First-principles data

harmonic transition-state theory on rev-vdW-DF2 gives dissociation of adsorbed Mo(CH2CHCH) into Mo* and CH2CHCH* on Mo(110) (remark: this method missed its lab check on barriers) a log10(k1/s⁻¹), forward step, T = 200 °C of 8.4, a log10(k1/s⁻¹), forward step, T = 300 °C of 9.1, a log10(k1/s⁻¹), forward step, T = 400 °C of 9.5 and a log10 of the reverse rate coefficient in s⁻¹ per surface site at 300 °C, for unit coverages of the reacting species of 6.8.

DD-RSH-CAM gives Ru at an interstitial site (Ru_i) in ferroelectric orthorhombic hafnium oxide (remark: a lower state may be missing; the carriers may be the host's own; a charge may not be stable; a further charge may be stable; this method missed its lab check) a highest stable charge state of 5 e.

hybrid DFT (HSE06) gives the complex formed by O at the C position and O at the C position (O_C–O_C) in 4H-silicon carbide (most stable configuration of each charge state) (remark: not checked against measurements) a minimum principal component of the elastic dipole tensor for q = 0 (positive = expansive) of -7.1 eV, an intermediate principal elastic dipole component, charge 0 (sign convention: positive = expansive) of 4.6 eV and a highest principal component of the elastic dipole tensor, P_max (charge state 0, positive for expansion of the host) of 15.3 eV.

DFT (r2SCAN) gives an O atom (neighbours Ga at 1.88 Å (which has 4 O), Zn at 1.96 Å (4 O), In at 2.11 Å (5 O), In at 2.19 Å (5 O); 3.05 Å from the defect) at an O vacancy holding one H (charge +1; as H on metal; the missing O was bonded to 1 In, 1 Ga and 1 Zn; nearest metals Zn at 1.9 Å, Ga at 2.0 Å, In at 2.2 Å, Ga at 2.6 Å and Ga at 2.9 Å) in InGaZnO4 in the amorphous state (remark: not checked against measurements; a learned potential made the glass; without the cell's charged background, about 0.2 eV higher per unit of positive charge; with the core hole its sign may differ) an initial-state O 1s core-level binding energy shift relative to the O average in the defect-free film of -0.09 eV and a change in the atom's initial-state O 1s binding energy on introducing the defect of 0.23 eV.